DFT results

Within PBEsol+DMFT, TiNiCo$_{2}$ (#123) (fixed TiRhCo$_{2}$ cell) is found to have a largest lasting moment of a d shell in the paramagnet of 0.478 μB, a largest instantaneous moment of a d shell of 1.619 μB and a mass enhancement of the quasiparticles of 1.813.
Within r2SCAN+D3(BJ), SbTeBr (#156) is found to have a calculated smallest direct gap of 1.000 eV.